First-principles data

r2SCAN predicts that a S₃Sc₃Se(100) slab (I4₁32, cubic) (remark: on (100), next to Sc) has a barrier to splitting adsorbed H2 in r2SCAN of 1.15 eV, a barrier to splitting gaseous H2 in r2SCAN of 0.966 eV, an energy of H2's fragments side by side in r2SCAN of 0.53 eV and a transition-state energy for splitting H2 in r2SCAN of 0.97 eV.

r2SCAN predicts that a B₄Mn₂W(112) slab (Immm, orthorhombic) (remark: on (112), next to B and W) has a barrier to splitting adsorbed H2 in r2SCAN of 0.19 eV and a transition-state energy for splitting H2 in r2SCAN of -0.25 eV.